First-principles data

[RPBE//r²SCAN+rVV10] stepped (000-1) surface of 4H-SiC (bilayer step height), all other surface sites capped by H, reaction SiCl3CH3(g) → SiCl2CH3* + Cl* (dissociative adsorption; SiCl2CH3 goes to the C atom and Cl to the Si atom) at an atom of a step's edge and a top atom bonded to it (bare Si and bare C), 2.62 nm² surface cell (remark: r2SCAN+rVV10 missed its lab check on barriers): activation barrier (from the adsorbed state) = 0.46 eV, transition-state energy (relative to the separated reactants) = 0.62 eV, reverse barrier = 2.41 eV, overall barrier (largest rise from any state to a later one) = 0.62 eV
[RPBE//r²SCAN+rVV10] otherwise clean Si(001)-2×1 with one P atom substituted at the nearest equivalent top-layer site that is not bonded to the site, reaction SiH3* → SiH2* + H* (decomposition of an adsorbed fragment; the group's H moves to a surface Si atom that is three or more bonds from its site, and its Si atom bonds to a surface Si atom that is two bonds from its site) at the two atoms of one dimer (Si-SiH3 and Si-H), 2.36 nm² surface cell (remark: r2SCAN+rVV10 missed its lab check on barriers; a bare dimer is flat rather than buckled in some state): activation barrier = 1.34 eV, reverse barrier = 1.59 eV
[r²SCAN+rVV10] Ge(111) surface with H termination, reaction AsH3(g) + H* → AsH2* + H2(g) (exchange with a surface group; the two bonds swap partners) at a surface Ge atom, 1.25 nm² surface cell (remark: not checked against measurements): activation barrier (from the adsorbed state) = 1.74 eV, transition-state energy (relative to the separated reactants) = 1.60 eV, reverse barrier (from the adsorbed products) = 2.16 eV, overall barrier (largest rise from any state to a later one, desorption included) = 1.74 eV
[r²SCAN+rVV10] dimerized Si0.5Ge0.5(100) with OH at the Si end and H at the Ge end of each dimer, on alternating sides of the row, etch step (*Ge)(*GeH)(*Si)Si(OH) + HF(g) + H2O(g) → (*GeH)(*Si)SiF(OH) + *GeH + H2O(g) (HF breaking the Si-Ge back bond, with H2O as the proton's relay), initial d(Si–O) = 1.66 Å, d(Si–Si) = 2.36 Å, d(Si–Ge) = 2.39 and 2.47 Å at the reacting Si, 2.39 Å bond cleaved, 1.22 nm² supercell (remark: this method missed its lab check on barriers; one random arrangement of the alloy): activation barrier (from the adsorbed state) = 1.86 eV, transition-state energy (relative to the separated reactants) = 0.59 eV, reverse barrier (from the adsorbed products) = 1.84 eV
[r²SCAN+rVV10] otherwise H-terminated Si(111), reaction H2O(g) → OH* + H* (dissociative adsorption) at two neighbouring top atoms (bare Si and bare Si), 1.15 nm² surface cell (remark: this method missed its lab check on barriers; a lower path may exist): activation barrier (from the adsorbed state) = 0.04 eV, transition-state energy (relative to the separated reactants) = -0.77 eV, reverse barrier = 2.16 eV
[optB88-vdW//r²SCAN+rVV10] bare W(110) slab, reaction [C2H3O2]* + MoCl5 → Cl* + [C2H3O2]MoCl4* at a full inhibitor layer of acetic acid (bound by AcOH → C2H3O2* + ½ H2; 7.4 per nm²), less one molecule per cell,, 1.48 nm² supercell (remark: not checked against measurements; from a constrained structure, not a true saddle; the adsorbed precursor is ionized, so this holds only at about one per cell; the true top may be higher): activation barrier (from the adsorbed state) = 3.14 eV
[RPBE//r²SCAN+rVV10] non-crystalline Al2O3 with 7.2 F atoms per square nanometre, ligand transfer F* + AlH(CH3)2 → H* + AlF(CH3)2, which hands H to a top Al atom (originally bonded to 2 O and 2 F), 1.11 nm² surface cell (remark: r2SCAN+rVV10 missed its lab check on barriers; no saddle was found; one patch of a glass that a learned potential made; the barrier may be largely the molecule's release from another site; the surface is metastable, as it has a lower form): activation barrier (from the adsorbed state) = 0.48 eV
[r²SCAN+rVV10] β-Si3N4(0001) with 6.0 OH and 6.0 NH per nm², reaction O-H* + Ru(PhEt)(Et-chd) → O-Ru(Et-chd)(PhEt·H)* (Ru(PhEt)(Et-chd) = (1-ethyl-1,4-cyclohexadiene)(ethylbenzene)ruthenium), 1.50 nm² cell (remark: this method missed its lab check on barriers; a lower path may exist; the slab has a lower form): activation barrier (from the adsorbed state) = 1.42 eV, transition-state energy (relative to the separated reactants) = 0.51 eV
[ωB97M-V//r²SCAN+rVV10] amorphous SiO2 with 4.1 OH per nm², reaction O-H* + ZrCp(NMe2)3 → O-Zr(NMe2)3* + CpH (ZrCp(NMe2)3 = (cyclopentadienyl)tris(dimethylamido)zirconium), 1.45 nm² cell (remark: r2SCAN+rVV10 missed its lab check on barriers; a lower path may exist; one patch of a glass that a learned potential made; the saddle may be that of another motion; the slab has a lower form): activation barrier (from the adsorbed state) = 1.18 eV, transition-state energy (relative to the separated reactants) = -0.13 eV
[rev-vdW-DF2 on r²SCAN+rVV10 geometries] amorphous Zn2SiO4, reaction Si-O + H2O → Si-OH + H-O of one molecule with one Si-O bond, at one 1.6 Å bond picked for a low transition state, with the attacked Si bonded to 4 O, and the leaving O to 1 Si and 1 Zn at an angle of 109° to the bond (remark: barely checked against measurements; a learned potential made the glass; other bonds change too; probably about 0.2 eV too low, to judge by coupled cluster on molecules; the search is unsure in glasses with a metal; the highest of 2 saddles; includes the molecule's move from another atom, where it may react more easily): activation barrier (from the molecule's lowest state beside the bond) = 0.73 eV
[optB88-vdW//r²SCAN+rVV10] bare Cu(111) slab, reaction MeSO3H → CH3O3S* + H* (by C-H scission; MeSO3H = methanesulfonic acid), 0.88 nm² supercell (remark: r2SCAN+rVV10 missed its lab check on barriers): activation barrier (from the adsorbed state) = 1.62 eV, transition-state energy (relative to the separated reactants) = 1.03 eV
[rev-vdW-DF2//r²SCAN+rVV10] clean TiN(100), reaction Ru(dmbd)(CO)3 → Ru(CO)3* + dmbd* (Ru(dmbd)(CO)3 = tricarbonyl(2,3-dimethylbutadiene)ruthenium) at a full inhibitor layer of butanethiol (bound by BuSH → C4H9S* + ½ H2; 5.6 per nm²), 1.78 nm² supercell (remark: not checked against measurements; from a constrained structure, not a true saddle; its electronic state is in doubt; the inhibitors move aside, over an unknown barrier; the reference layer relaxed to a lower form): activation barrier (from the adsorbed state) = 6.75 eV
[optB88-vdW//r²SCAN+rVV10] wurtzite CoO(0001) with 5.7 bridging OH per nm² (a model of cobalt's native oxide), reaction C5H7O2* + H2 → Hacac + H* at a full inhibitor layer of acetylacetone (enol) (bound by Hacac + OH* → C5H7O2* + H2O; 2.8 per nm²), 1.40 nm² cell (remark: r2SCAN+rVV10 missed its lab check on layers' densities and losses; a higher saddle may lie on the way; this method nearly closes the oxide's gap): activation barrier (from the adsorbed state) = 1.30 eV, transition-state energy (relative to the separated reactants) = 1.16 eV
[rev-vdW-DF2 on r²SCAN+rVV10 geometries] a-SiOCN containing 11 at.% H (Si40O40N18C10H14 cell), reaction Si-C + NH3 → Si-NH2 + H-C of one molecule with one Si-C bond, at one 1.98 Å bond picked for a low transition state and for a low product, with the attacked Si bonded to 2 O, 1 N and 1 C, and the leaving C to 2 H and 2 Si at angles of 97°, 109° and 140° to the bond (remark: barely checked against measurements; the glass is a bond-switching model; other bonds change too; probably about 0.2 eV too low, to judge by coupled cluster on molecules; includes the molecule's move from another atom, where it may react more easily): activation barrier (from the molecule's lowest state beside the bond) = 0.78 eV
[RPBE//r²SCAN+rVV10] clean (110) face of GaP, reaction Mg (adatom) + Ga (top layer) → Mg (top layer) + Ga (adatom) (an adatom's exchange into the top layer), 1.25 nm² surface cell (remark: not checked against measurements): activation barrier = 0.99 eV, reverse barrier (from an intermediate) = 1.01 eV
[r²SCAN+rVV10] Pd (111) surface, no adsorbates, etch step HF(g) → F (on 3 Pd) + H (on 3 Pd) (HF breaking its H-F bond), 1.05 nm² surface cell (remark: not checked against measurements; r2SCAN+rVV10's magnetism here may be an artefact): activation barrier (from the adsorbed state) = 0.82 eV, transition-state energy (relative to the separated reactants) = 0.55 eV, reverse barrier = 0.88 eV, overall barrier (largest rise from any state to a later one) = 0.82 eV
[r²SCAN+rVV10] bare CuO(111), ligand transfer O* + NbF5 → O-NbF4* + F*, which hands F to a top Cu atom (originally bonded to 3 O), 1.39 nm² cell (remark: not checked against measurements; a higher saddle may lie on the way; r2SCAN+rVV10 distorts this crystal's cell): activation barrier (from the adsorbed state) = 0.49 eV, transition-state energy (relative to the separated reactants) = -1.93 eV, reverse barrier = 0.24 eV
[r²SCAN on r²SCAN+rVV10 geometries] La2Si2O7 (amorphous), reaction Si-O + H2O → Si-OH + H-O of one molecule with one Si-O bond, breaking one 1.62 Å bond picked to give a low-energy product, where the target Si has 4 bonds to O and the outgoing O has 1 to Si and 2 to La, the breaking one meeting the others at 100° and 145° (remark: barely checked against measurements; a learned potential made the glass; other bonds change too; probably about 0.2 eV too low, to judge by coupled cluster on molecules; the search is unsure in glasses with a metal; includes the molecule's move from another atom, where it may react more easily; a higher saddle may lie on the way): activation barrier (from the molecule's lowest state beside the bond) = 1.17 eV
[optB88-vdW//r²SCAN+rVV10] amorphous HfO2 with 6.7 OH per nm², reaction C5H13O3Si* + H* → C5H14O3Si at a full inhibitor layer of trimethoxy(propyl)silane (bound by Si(nPr)(OMe)3 + H* → SiC5H13O2* + CH4O; 2.5 per nm²), 1.19 nm² cell (remark: r2SCAN+rVV10 missed its lab check on layers' densities and losses; a higher saddle may lie on the way; one patch of a glass that a learned potential made): activation barrier = 1.10 eV
[r²SCAN+rVV10] Cu2O(100) with a bridging OH density of 5.6 nm⁻², as a model of the native oxide on Cu, reaction C4H10O3P* + H2O → BuPO3H2 + OH* at a full inhibitor layer of butylphosphonic acid (bound by BuPO3H2 + OH* → PC4H10O3* + H2O; 5.6 per nm²), 1.43 nm² supercell (remark: this method missed its lab check on layers' densities and losses; a higher saddle may lie on the way): activation barrier (from the adsorbed state) = 1.26 eV, transition-state energy (relative to the separated reactants) = 1.10 eV
[HSE06-D3(BJ)//r²SCAN+rVV10 with a CCSD(T) cluster correction] otherwise H-saturated Si(001)(2×1), reaction B2H6(g) → BH3* + BH3(g) (dissociative adsorption; one BH3 stays on the Ga atom) at the two atoms of one dimer (bare Si and bare Ga), 2.36 nm² surface cell (remark: r2SCAN+rVV10 missed its lab check on barriers; the products lie above the transition state; the saddle covers only part of the step): activation barrier (from the adsorbed state) = 0.57 eV, transition-state energy (relative to the separated reactants) = 0.19 eV, overall barrier (largest rise from any state to a later one, desorption included) = 0.76 eV
[optB88-vdW//r²SCAN+rVV10] hydroxylated (-111) surface of monoclinic ZrO2, with 4.5 bridging OH groups per nm², reaction C6H6N* + H* → aniline at a full inhibitor layer of aniline (bound by aniline + OH* → C6H6N* + H2O; 2.3 per nm²), 1.33 nm² supercell (remark: r2SCAN+rVV10 missed its lab check on layers' densities and losses): activation barrier = 0.29 eV, reaction energy (to the adsorbed products) = -0.20 eV, reaction energy (to the separated products) = 1.58 eV, desorption energy of the gaseous product = 1.77 eV
[rev-vdW-DF2//r²SCAN+rVV10] otherwise H-covered GaN(0001), reaction CH3* + H* → CH2* + H2(g) (elimination from an adsorbed fragment; the group's H leaves with the other site's H) at two neighbouring top atoms (Ga-CH3 and Ga-H), H on three top atoms in four, 1.05 nm² cell (remark: not checked against measurements): activation barrier = 2.32 eV, reverse barrier (from the adsorbed products) = 0.63 eV
[ωB97M-V//r²SCAN+rVV10] amorphous Si2N2O surface terminated with 1.7 NH2, 3.4 OH and 3.4 NH groups per nm², reaction C3H9OSi* + H* → C3H10OSi at a full inhibitor layer of (dimethylamino)trimethylsilane (bound by SiMe3(NMe2) + H* → SiC3H9* + C2H7N; 2.5 per nm²), 1.18 nm² supercell (remark: r2SCAN+rVV10 missed its lab check on layers' densities and losses; from a constrained structure, not a true saddle; its edge-sharing tetrahedra may be unusually reactive; one patch of a glass that a learned potential made; the slab has a lower form): activation barrier = 3.72 eV
[r²SCAN+rVV10] tetragonal SrTiO3(001) exposing a bare TiO2 surface plane, etch step SF4(g) → F (on 1 Ti) + SF3 (on 1 O and 1 Ti) (SF4 breaking its S-F bond), 1.21 nm² surface cell (remark: not checked against measurements; no saddle was found): activation barrier (from the start of the path) = 0.00 eV
[optB88-vdW//r²SCAN+rVV10] bare Mo(110) slab, reaction toluidine → C7H8N* + H* (by C-H scission; toluidine = p-toluidine), 1.12 nm² supercell (remark: r2SCAN+rVV10 missed its lab check on barriers): activation barrier (from the adsorbed state) = 0.59 eV, transition-state energy (relative to the separated reactants) = -2.43 eV
[r²SCAN+rVV10] fluorine-passivated β-Ga2O3(010) with 11.6 fluorine atoms per nm², ligand transfer F* + NbCl5 → Cl* + NbFCl4, which hands Cl to a top Ga atom (originally bonded to 3 F and 2 O), 1.37 nm² surface cell (remark: this method missed its lab check on barriers; a higher saddle may lie on the way; a lower path may exist; the surface is metastable, as it has a lower form): activation barrier (from the adsorbed state) = 0.49 eV, transition-state energy (relative to the separated reactants) = -1.51 eV, reverse barrier (from the adsorbed products) = 0.07 eV
[RPBE//r²SCAN+rVV10] H-covered GaN(0001), with one Mg atom in the nearest like top site that isn't bonded to the site, reaction H* + H* → H2(g) (recombinative desorption) at two neighbouring top atoms (Ga-H and Ga-H), H on 3 of every 4 surface atoms, 1.05 nm² slab cell (remark: r2SCAN+rVV10 missed its lab check on barriers; a higher saddle may lie on the way; other bonds change too; the saddle covers only a later part of the step; the surface rearranged as it relaxed): activation barrier = 1.03 eV, reverse barrier (from the adsorbed products) = 0.91 eV